DFT-PBEsol predicts that K$_{2}$SrCd$_{2}$S$_{4}$ in C2/m has a mean electron effective mass of 0.27 electron masses. N12 gives KCuTe in Cmcm a mean electron effective mass of 0.45 electron masses. GFN1-xTB (tight binding) predicts that BeAg2I2Br2 in #42 has a mean electron effective mass of 0.44 electron masses. DFT-PBEsol gives Tl2SnCd2Te4 in C2/m a mean electron effective mass of 0.15 electron masses. PBEsol+D3 predicts that Ba$_{2}$AuO$_{2}$F in R$\bar{3}$m has a mean electron effective mass of 0.76 electron masses. DFT-PBEsol predicts that Mg$_{2}$AsN$_{3}$ in Cmc2$_{1}$ has a mean electron effective mass of 0.27 electron masses. mBJ gives RbAgCl2 in P4/nmm a mean electron effective mass of 0.51 electron masses. HSE12s gives YAgS$_{2}$ in P$\bar{4}$2$_{1}$m a mean electron effective mass of 0.54 electron masses. DFT-PBEsol gives lithium cyanamide (Li$_{2}$CN$_{2}$) in I4/mmm a mean electron effective mass of 0.74 electron masses. rMGGAC predicts that In4P2AsSb in I-42m has a mean electron effective mass of 0.11 electron masses. MGGAC gives Li2LuYSe4 in #10 (remark: doubtful) a mean electron effective mass of 0.46 electron masses. MGGAC gives ScPS$_{2}$ in Cm a mean electron effective mass of 0.53 electron masses. DFT-r2SCAN predicts that LaAgCdP$_{2}$ in P3m1 has a mean electron effective mass of 0.42 electron masses. r2SCAN+rVV10 predicts that Tl$_{3}$InF$_{4}$ in I4mm has a mean electron effective mass of 0.35 electron masses. DFT-r2SCAN predicts that SnSiO$_{4}$ in P6$_{3}$ has a mean electron effective mass of 0.58 electron masses. DFT-PBEsol predicts that KClF2 in R-3m has a mean electron effective mass of 1.28 electron masses. DFT-PBEsol predicts that BaSrCaWO$_{6}$ in I$\bar{4}$ has a mean electron effective mass of 0.94 electron masses. DFT-r2SCAN predicts that Li$_{4}$IClBr$_{2}$ in I$\bar{4}$ has a mean electron effective mass of 0.45 electron masses. DFT-PBEsol predicts that NaRhTe$_{2}$ in R$\bar{3}$m (remark: doubtful: the gap is so narrow that the bands may be inverted) has a mean electron effective mass of 0.18 electron masses. r2SCAN+D3(BJ) predicts that Rb$_{2}$SnTeO$_{6}$ in R3 has a mean electron effective mass of 0.45 electron masses. vdW-DF-cx predicts that Ba2BiI in R-3m has a mean electron effective mass of 0.18 electron masses. DFT-PBEsol gives AuInTeSe in P1 a mean electron effective mass of 0.49 electron masses. DFT-r2SCAN gives yttrium niobate (YNbO$_{4}$) in Cmmm a mean electron effective mass of 0.90 electron masses. DFT-PBEsol gives RbBiOTe in R3m a mean electron effective mass of 0.25 electron masses.